SrScP, thin film exposing the (100) face, thickness t ≈ 10 Å (ordered-cell indices), Sn substitution at the outermost Sc sites / optB88-vdW / N(E) within ~0.2 eV of EF: 0.832 states/eV per atom
Nb4SnC2S (P-6m2, no. 187) / r2SCAN / N(E) within ~0.2 eV of EF: 0.418 states/eV per atom
ordered Sn0.5Ge0.5Te (C2, no. 5), antimony substitutional on tin (site 2 of 3), site fraction 1/9 / WC (remark: doubtful: it includes the strain energy of another functional's geometry) / substitution energy: 0.74 eV
ilmenite MgTiO3, barium substitutional on magnesium, site fraction 1/14 / HSE06 / unit cell dimension a: 5.092 angstrom / unit-cell edge length c: 13.98 angstrom / ⟨dNN⟩ (dopant site, 6-fold coordination): 2.505 angstrom / change in average atomic volume: 2.806 %
Ti3MoRh (Cmcm, no. 63), (001) facet, thickness t = 8.8 Å / PBEsol / surface energy: 2.33 J/m^2
Y6GeP2Se3 (P-1, no. 2), neutral phosphorus monovacancy, periodic cell with 36 atoms / BEEF-vdW / N(E) within ~0.4 eV of EF: 0.334 states/eV per atom
UPdSn (P63/mmc, no. 194) / LDA / N(E) within ~0.4 eV of EF: 1.657 states/eV per atom / spin polarisation of the electronic states near the Fermi level: 44.94 % / max. atomic spin moment ms: 2.026 μ_B [observed: UPdSn (GaGeLi type, P63mc): ordered moment = 2 μB (for U, approximate value)]
KNa2VSe4 (I-42m, no. 121), (100) facet, thickness t = 7.5 Å / HSE06 / calculated smallest direct gap: 2.189 eV
ordered GaP0.2As0.4Sb0.4 (I-4m2, no. 119), (100) facet, thickness t = 4.1 Å / optB88-vdW (remark: doubtful: it includes the strain energy of another functional's geometry) / surface energy: 0.53 J/m^2
monoclinic NaSbS2 (C2/c, no. 15), (001) facet, thickness t = 5.7 Å / HSE06 / E_vac − E_VBM: 5.53 eV
Sc2Te3 (R-3, no. 148) / SCAN+rVV10 / electron band mass: 0.89 m₀
Nb3Se4 (P63/m), P substituting for Se (6-fold site), 1 in 24 / r2SCAN / N(E) within ~0.4 eV of EF: 0.424 states/eV per atom
Y2GaTe (Cmcm), (001) surface, 6.2 Å film / HISS (remark: doubtful: it includes the strain energy of another functional's geometry) / surface energy: 1.15 J/m^2
Ba2AuO4 (I4/mmm, no. 139) / HSE06 / calculated VBM–CBM gap: 0.00 eV
La4CSe3 (P2/c, no. 13) / PET-OMat-S (machine-learned potential) / compression modulus: 69 GPa
LuTeH (P-6m2), (11-20) surface, 3.9 Å film / r2SCAN / calculated VBM–CBM gap: 1.04 eV
RbScS2 (R-3m, no. 166), (11-20) facet, thickness t = 11.4 Å / HISS / calculated smallest direct gap: 3.428 eV
Ni3In (I4/mmm, no. 139), (100) facet, thickness t = 7.5 Å / PBEsol / N(E) within ~0.2 eV of EF: 1.405 states/eV per atom
Nb2MoWPt2Al10 (Fmm2) / PBEsol / N(E) within ~0.4 eV of EF: 0.448 states/eV per atom / formation energy referenced to the Pmm2 phases of NbMoPtAl5 and NbWPtAl5: -0.634 meV atom⁻¹
Ag6Al (R-3) / PBEsol / N(E) within ~0.4 eV of EF: 0.277 states/eV per atom
Ca2PN3 (Cmce, no. 64), (001) facet, thickness t = 16.8 Å / r2SCAN / EA: 1.28 eV
ordered In0.5Ga0.5Al4N2P3 (Cm, no. 8) / PBEsol / volume per atom: 16.7 Å³ per atom
YPtAu2 (I4/mmm, no. 139) / SevenNet-0 (machine-learned potential) / C11: 127.5 GPa / C12: 131.5 GPa / C13: 111.0 GPa / C33: 148.0 GPa / C44: 16.97 GPa
ordered Sn0.0625Ge0.125Si0.8125 (Cm, no. 8), neutral germanium monovacancy (next to 1 Ge, 2 Si and 1 Sn), periodic cell with 32 atoms / r2SCAN / mean outward relaxation of the nearest neighbours around the defect: -0.261 angstrom / maximum atomic displacement in the host lattice: 0.832 angstrom